According to DD-PBE0, diffusion of the B interstitial or interstitialcy along the Σ5 (210)[001] symmetric tilt grain boundary in diamond-cubic Si (charge 0) (remark: not checked against measurements; its electronic state is unsure) has a migration barrier (along [001]) of 1.02 eV, a migration barrier (along [1-20]) of 1.09 eV, a migration barrier in the easiest direction minus the bulk's of 0.63 eV and a migration barrier in the easiest direction minus the bulk's, plus the segregation energy of -0.40 eV.
At the scalar-relativistic Hartree-Fock level, an isolated pair of neutral Al and Cs atoms (lowest electronic state found, relative to the separate atoms) (remark: not checked against measurements) shows an interaction energy (0.6 Å apart) of 804.9 eV, an interaction energy (0.7 Å apart) of 496.0 eV, an interaction energy (0.8 Å apart) of 311.6 eV, an interaction energy (0.9 Å apart) of 205.0 eV, an interaction energy (1 Å apart) of 141.8 eV and an interaction energy (1.1 Å apart) of 101.9 eV.
According to HSE06 on r2SCAN geometries, a Zn atom (bonded to 4 O; 3.67 Å from the defect) at an O vacancy holding one H (charge -1; as H on metal; the missing O was bonded to 1 In, 1 Ga and 1 Zn; nearest metals Zn at 1.5 Å, Ga at 2.0 Å, In at 2.8 Å, In at 3.2 Å and Ga at 3.3 Å) in amorphous InGaZnO4 (cooled at 270 K/ps) (remark: such values missed their lab check; a learned potential made the glass; it may ionize in a larger cell; metals trap two of the electrons, and in HSE06 such forms are almost never as stable as charge +1; the sign means little, as η is near 1) has a quadrupole coupling C_Q of ⁶⁷Zn of -17.1 MHz.
According to r2SCAN + Boltzmann transport with a constant mean free path, Hf2Ge (I4/mcm) (r2SCAN structure) (remark: this method missed its lab check; so anisotropic that a polycrystal's value can lie far from the mean) has an ordinary weak-field Hall coefficient at 295 K (negative if electron-like) (field along a) of 2.96 ×10⁻¹⁰ m³/C, an ordinary weak-field Hall coefficient at 295 K (negative if electron-like) (field along c) of 12.0 ×10⁻¹⁰ m³/C and an ordinary weak-field Hall coefficient at 295 K (negative if electron-like) (averaged over directions) of 5.97 ×10⁻¹⁰ m³/C.